{"compound": "short-circuited Ru(0001)/ZrO2(111)/Ru(0001) capacitor with a polar Pca2_1 film", "system": "6 cation planes thick, hcp Ru strained to fit the film, abrupt single-domain model, polarization counted from cubic fluorite, with 1/2 O added for each outermost cation at its top interface, polarized toward the top interface", "method": "RPBE on r2SCAN+rVV10 geometries", "remark": "the same calculation in HSE06 missed its lab check", "electron Schottky barrier height with polarization pointing away from the interface [eV]": 1.50, "n-type Schottky barrier with polarisation pointing towards the interface [eV]": 1.97, "hole injection barrier at the electrode from which the polarization points away [eV]": 2.44, "hole barrier Φh at the interface with positive bound polarization charge [eV]": 1.97}